{"compound": "SnPb2MgTe4", "space_group": "P2/m", "system": "point defect V_Pb^{0} (site 2 of 2), 32-atom supercell", "method": "r2SCAN", "average outward displacement of the defect's nearest neighbors [Å]": 0.066, "maximum host-atom displacement [Å]": 0.129}
{"compound": "Sn2Pb3MgSe6", "space_group": "P3m1", "system": "point defect V_Se^{0} (site 5 of 6), 36-atom supercell", "method": "r2SCAN", "average outward displacement of the defect's nearest neighbors [Å]": -0.121, "maximum host-atom displacement [Å]": 0.246}
{"compound": "PtTiS2Se2", "space_group": "Pm", "system": "point defect Se_Pt^{0}, 24-atom supercell", "method": "r2SCAN+rVV10", "average outward displacement of the defect's nearest neighbors [Å]": 0.076, "maximum host-atom displacement [Å]": 0.185}
{"compound": "Hg2Zn3Se5", "space_group": "Cm", "system": "neutral Se vacancy (site 2 of 5), 30-atom cell", "method": "HSE06", "average outward displacement of the defect's nearest neighbors [Å]": -0.379, "maximum host-atom displacement [Å]": 0.647}
{"compound": "NbZrTe4", "space_group": "P-3m1", "system": "point defect V_Zr^{0}, 24-atom supercell", "method": "r2SCAN+D3(BJ)", "average outward displacement of the defect's nearest neighbors [Å]": -0.073, "maximum host-atom displacement [Å]": 0.074}
{"compound": "WSTe", "system": "point defect Te_W^{0} (12-fold site) in a sheet, 36-atom supercell", "method": "HSE06", "remark": "doubtful: the result may have an error that comes from the set-up or the analysis", "average outward displacement of the defect's nearest neighbors [Å]": 0.228}
{"compound": "AsP3", "space_group": "R3", "system": "point defect V_P^{0}, 36-atom supercell", "method": "r2SCAN", "average outward displacement of the defect's nearest neighbors [Å]": -0.198, "maximum host-atom displacement [Å]": 0.875}
{"compound": "GaAl2P3", "space_group": "P3m1", "system": "neutral Al-on-Ga antisite (site 1 of 2), 48-atom cell", "method": "r2SCAN", "average outward displacement of the defect's nearest neighbors [Å]": 0.001, "maximum host-atom displacement [Å]": 0.003}
{"compound": "RuY2LaCa", "space_group": "P4/mmm", "system": "point defect V_Y^{0} (site 1 of 2), 30-atom supercell", "method": "r2SCAN", "average outward displacement of the defect's nearest neighbors [Å]": -0.236, "maximum host-atom displacement [Å]": 1.038}
{"compound": "AlCr7VTa3", "space_group": "P3m1", "system": "point defect Vac_Ta^{0} (next to 1 Al, 12 Cr and 3 Ta), 36-atom supercell", "method": "r2SCAN", "average outward displacement of the defect's nearest neighbors [Å]": -0.026, "maximum host-atom displacement [Å]": 0.074}
{"compound": "Rh4ZrLa2Sb3", "space_group": "P-4m2", "system": "point defect V_Rh^{0} (site 1 of 3), 30-atom supercell", "method": "r2SCAN", "average outward displacement of the defect's nearest neighbors [Å]": -0.157, "maximum host-atom displacement [Å]": 0.162}
{"compound": "Cu2Cr3AsS8", "space_group": "R-3m", "system": "neutral Cr vacancy, 28-atom cell", "method": "PBEsol", "average outward displacement of the defect's nearest neighbors [Å]": 0.043, "maximum host-atom displacement [Å]": 0.178}
{"compound": "Ni2TaTiSi2", "space_group": "Amm2", "system": "point defect V_Ti^{0}, 24-atom supercell", "method": "r2SCAN", "average outward displacement of the defect's nearest neighbors [Å]": -0.061, "maximum host-atom displacement [Å]": 0.264}
{"compound": "Hf4SSe4Te3", "space_group": "P1", "system": "neutral Se vacancy (site 2 of 4), 24-atom cell", "method": "r2SCAN+D3(BJ)", "average outward displacement of the defect's nearest neighbors [Å]": 0.004, "maximum host-atom displacement [Å]": 0.048}
{"compound": "MoTa2Se4Te2", "space_group": "P3m1", "system": "point defect V_Se^{0} (site 1 of 4), 36-atom supercell", "method": "r2SCAN+rVV10", "average outward displacement of the defect's nearest neighbors [Å]": 0.240, "maximum host-atom displacement [Å]": 0.572}
{"compound": "YSO", "space_group": "Cmce", "system": "neutral S vacancy, 36-atom cell", "method": "HSE06", "average outward displacement of the defect's nearest neighbors [Å]": -1.033, "maximum host-atom displacement [Å]": 1.418}
{"compound": "YCa2SrSe4", "space_group": "P2/m", "system": "point defect Sr_Ca^{0} (site 2 of 2), 32-atom supercell", "method": "r2SCAN", "average outward displacement of the defect's nearest neighbors [Å]": 0.069, "maximum host-atom displacement [Å]": 0.074}
{"compound": "Al4P3As", "space_group": "Amm2", "system": "neutral P vacancy (site 1 of 4), 32-atom cell", "method": "r2SCAN", "average outward displacement of the defect's nearest neighbors [Å]": -0.174, "maximum host-atom displacement [Å]": 0.225}
{"compound": "CuPdSc", "space_group": "Cmcm", "system": "point defect Pd_Cu^{0}, 36-atom supercell", "method": "r2SCAN", "average outward displacement of the defect's nearest neighbors [Å]": 0.023, "maximum host-atom displacement [Å]": 0.083}
{"compound": "Au5Cu", "space_group": "P-62m", "system": "neutral Au vacancy (next to 10 Au and 2 Cu), 36-atom cell", "method": "r2SCAN", "average outward displacement of the defect's nearest neighbors [Å]": -0.059, "maximum host-atom displacement [Å]": 0.158}
{"compound": "NaYIn2I6", "space_group": "R3", "system": "neutral I vacancy (site 1 of 2), 30-atom cell", "method": "PBEsol", "average outward displacement of the defect's nearest neighbors [Å]": -0.448, "maximum host-atom displacement [Å]": 1.283}
{"compound": "FeNbF6", "space_group": "Fm-3m", "system": "neutral F vacancy, 32-atom cell", "method": "r2SCAN", "average outward displacement of the defect's nearest neighbors [Å]": -0.632, "maximum host-atom displacement [Å]": 0.765}
{"compound": "In5Rh", "space_group": "I4/mcm", "system": "point defect V_In^{0} (9-fold site), 24-atom supercell", "method": "r2SCAN", "average outward displacement of the defect's nearest neighbors [Å]": -0.164, "maximum host-atom displacement [Å]": 1.430}
{"compound": "Mo2WSn2S10", "space_group": "P1", "system": "point defect W_Mo^{0}, 30-atom supercell", "method": "r2SCAN+rVV10", "average outward displacement of the defect's nearest neighbors [Å]": -0.008, "maximum host-atom displacement [Å]": 0.018}
{"compound": "Ti4C2AsP", "space_group": "P-6m2", "system": "point defect V_Ti^{0} (site 2 of 2), 32-atom supercell", "method": "r2SCAN", "average outward displacement of the defect's nearest neighbors [Å]": 0.119, "maximum host-atom displacement [Å]": 0.119}
{"compound": "Rh6In3B2Sn2", "space_group": "P-62m", "system": "neutral In-on-Sn antisite, 26-atom cell", "method": "r2SCAN", "average outward displacement of the defect's nearest neighbors [Å]": 0.028, "maximum host-atom displacement [Å]": 0.033}
{"compound": "InSc6YN8", "space_group": "P4/mmm", "system": "point defect V_Sc^{0} (site 3 of 3), 32-atom supercell", "method": "r2SCAN", "average outward displacement of the defect's nearest neighbors [Å]": 0.149, "maximum host-atom displacement [Å]": 0.149}
{"compound": "Rh4Sc5La", "space_group": "P4/mmm", "system": "point defect Sc_Rh^{0} (site 2 of 2), 40-atom supercell", "method": "r2SCAN", "average outward displacement of the defect's nearest neighbors [Å]": 0.110, "maximum host-atom displacement [Å]": 0.117}
{"compound": "Mo2WTa", "space_group": "P4/mmm", "system": "point defect Ta_W^{0}, 32-atom supercell", "method": "r2SCAN", "average outward displacement of the defect's nearest neighbors [Å]": 0.019, "maximum host-atom displacement [Å]": 0.019}
{"compound": "Zr2InAl", "space_group": "P4/mmm", "system": "neutral Al-on-In antisite, 32-atom cell", "method": "r2SCAN", "average outward displacement of the defect's nearest neighbors [Å]": -0.030, "maximum host-atom displacement [Å]": 0.049}
{"compound": "Bi3AsS3", "space_group": "P21/m", "system": "point defect V_As^{0}, 28-atom supercell", "method": "r2SCAN", "average outward displacement of the defect's nearest neighbors [Å]": 0.007, "maximum host-atom displacement [Å]": 0.817}
{"compound": "MoTa3Si2C6", "space_group": "P3m1", "system": "point defect V_Ta^{0} (site 1 of 3), 48-atom supercell", "method": "r2SCAN", "average outward displacement of the defect's nearest neighbors [Å]": 0.036, "maximum host-atom displacement [Å]": 0.075}